Compound  Symmetry  Method  Remark  Result
Sn2Li2YCa  P-3m1  GGA-PBEsol  -  elastic constant C33 64.81 GPa; elastic constant C44 30.75 GPa; Poisson's ratio (Hill average) 0.186; longitudinal speed of sound in a polycrystal 4.420 km/s; transverse speed of sound in a polycrystal 2.745 km/s; elastic Debye temperature 314.4 K
Ni2PdSn4  R-3m  PET-OMat-S (machine-learned potential)  without LO-TO splitting  highest zone-center phonon 202 cm-1